Simulation summary

Calculations on the band of the Si-Si stretch of Si bonded to three Cl and Si (mixed with the symmetric Si-Cl stretch of Cl bonded to Si; one mode per cell) at the reacting site after the step O-SiMe3* + Si2Cl6 → O-Si(SiCl3)Cl2* + SiMe3Cl (earlier: SiMe3(NMe2) binds at O-H and loses NMe2 as HNMe2; SiCl3 = trichlorosilyl) on α-cristobalite SiO2(101) slab bearing 4.9 single silanols (≡Si-OH) per square nanometer of surface (1.6 nm² cell) with PBEsol (remark: the product may have lower forms) yield a mean length of the stretching bonds of 2.337 Å.